We ran DFT-PBEsol on orthorhombic ordered AlTe0.25Se0.25S0.5 (#42) and found that its V/N is 23 Å3/atom.
We ran DFT-r2SCAN on SnSiGe2 (Cm) and found that its ΔEf is 0.1 eV per atom.
We ran DFT-PBE on orthorhombic AuCuO (#67) and found that its lowest q = 0 optical phonon frequency ν_opt (minus sign if imaginary) is 55.31 1/cm.
We ran DFT-r2SCAN on tetragonal ordered SrPd2AsSb0.5P0.5 (#99) and found that its cell length a is 4.393 Å, its c-axis lattice parameter is 10.50 Å, its density ρ is 7.400 g/cm³, its mean NN distance is 2.678 Å, its shortest Sb nearest-neighbour distance is 2.657 Å and its first-shell Sb bond distance (max.) is 2.731 Å.